[DFT (PBEsol)] diffusion of phosphorus along the Σ3 (112)[1-10] symmetrical tilt grain boundary in face-centered cubic rhodium (remark: the same calculation in r2SCAN missed its lab check): segregation energy from its most stable site in bulk Rh (negative if bound) = -1.27 eV